Formula & Symmetry & Case & Theory & Remark & Result \\
\hline
ScCdNi$_4$ & #216 & - & r2SCAN+rVV10 & - & density of states within about 0.2 eV of the Fermi level 0.624 states/eV per atom \\
TiNbNi$_2$Zn$_2$ & #164 & at a pressure of 20 GPa & hybrid DFT (HSE06) & doubtful & density of states within about 0.2 eV of the Fermi level 0.320 states/eV per atom \\
Y$_2$ZnIn & #225 & +1% (110) biaxial strain & hybrid DFT (HSE06) & - & density of states within about 0.2 eV of the Fermi level 0.527 states/eV per atom; mean Fermi velocity 4.629 10⁵ m/s; energy relative to the unstrained cell 1.940 meV/atom; mean in-plane stress, positive in tension 1.275 GPa \\
ordered Ta$_{0.5}$Nb$_{0.5}$Mo$_4$ & #65 & +1% (001) biaxial strain & BEEF-vdW & doubtful & density of states within about 0.2 eV of the Fermi level 0.515 states/eV per atom \\